DFT results

ScBi2S4Br (C2/m), neutral V(Bi), 48-site supercell, all Δμ = 0 relative to the elemental phases | DFT-LDA (remark: doubtful: it includes the strain energy of another functional's geometry) | ΔE_f: 4.1 eV